Formula; Case; Functional; Remark; Result
amorphous InGaZnO4 generated with a cooling rate of 270 K/ps; "O atom (neighbours Zn at 1.88 Å (which has 4 O), Zn at 1.92 Å (4 O), Zn at 1.98 Å (4 O), Zn at 2.14 Å (5 O); 3.51 Å from the defect) at an O vacancy (charge 0; the missing O was bonded to 1 In, 1 Ga and 2 Zn; nearest metals Zn at 1.7 Å, Zn at 1.7 Å, Ga at 1.7 Å, In at 2.4 Å and In at 3.4 Å)"; r2SCAN ΔSCF; "not checked against measurements; a learned potential made the glass; includes a lasting rearrangement of the glass"; core-level O 1s binding-energy shift (relative to its element's mean in the defect-free film) -0.30 eV
one Al atom on free-standing graphene with a single C vacancy, at 4% biaxial tension; -; r2SCAN+rVV10; this method missed its lab check; "binding energy (at its deepest site, against the free atom, positive if bound) 7.01 eV; energy relative to the free atom (at the transition state for passing through) -6.98 eV; energy relative to bulk Al (at its deepest site) -3.28 eV; energy relative to bulk Al (at the transition state for passing through) -3.24 eV; energy relative to an adatom on the pristine sheet (at its deepest site) -5.62 eV; energy relative to an adatom on the pristine sheet (at the transition state for passing through) -5.58 eV"
a-Ga-Zn-O (cation ratio Ga:Zn = 2:1); "Zn atom (neighbours O at 1.89, 1.94 and 1.98 Å; nearest metal Ga at 2.80 Å; 1.93 Å from the defect) at an O vacancy (charge +1; the missing O was bonded to 2 Ga and 1 Zn; nearest metals Zn at 1.9 Å, Ga at 2.1 Å, Ga at 2.3 Å, Ga at 3.5 Å and Zn at 3.8 Å)"; r²SCAN; "a learned potential made the glass; this form is never the stable one in HSE06"; "net s spin on the atom (in its PAW sphere) 0.028 electrons; net p spin on the atom (in its PAW sphere) 0.041 electrons; net d spin on the atom (in its PAW sphere) 0.020 electrons"
gas-phase reaction PI2 → PI + I; -; a collision-limit estimate on r2SCAN-D4//PBE0-D3(BJ); not checked against measurements; "log10 of an upper bound on the high-pressure rate constant in s⁻¹ (200 °C) -6.6; log10 of an upper bound on the high-pressure rate constant in s⁻¹ (300 °C) -2.7; log10 of an upper bound on the high-pressure rate constant in s⁻¹ (400 °C) 0.0"
AlMe2Cl adsorbed on amorphous SiO2 with 4.1 Si-CH3 per nm²; coverage 0.69 per nm², intact; r2SCAN+rVV10; one small patch, and a learned potential made the glass; "deformation energy of the surface 0.18 eV; deformation energy of the adsorbate 0.31 eV; interaction energy of the deformed adsorbate and surface -1.48 eV; nonlocal dispersion term of the adsorption energy -0.30 eV"
adsorbed CH3CH(CH3)N on Si-terminated NiSi2(111); -; rev-vdW-DF2; -; "net Bader charge on the adsorbate -1.25 e; work function change on adsorption (one adsorbate per 1.15 nm²) -0.47 eV; highest harmonic wavenumber of the adsorbate 3011 cm-1"
Ni(CO)4 on Al/Ni-terminated NiAl(110) in the presence of preadsorbed C2H5 (2.1 × 10¹⁴ cm⁻²); in-plane cell area 0.94 nm²; RPBE//rev-vdW-DF2; "the same calculation in rev-vdW-DF2 missed its lab check on clean surfaces; an adsorbed state may be short-lived; it binds differently on the clean surface"; change in adsorption energy from the clean surface (positive if weaker) -0.53 eV
the reaction Co(tmeda)Cl* → Co(tmeda)* + Cl* on Al/Co-terminated CoAl(110); tmeda: tetramethylethylenediamine; rev-vdW-DF2; the program warned about an electronic state; "Co-Cl distance in the transition state (breaking bond) 2.93 Å; magnitude of the transition state's imaginary frequency (rigid slab) 41 cm-1; net Bader charge on the adsorbate in the transition state -0.61 e; zero-point correction to the forward barrier -0.01 eV"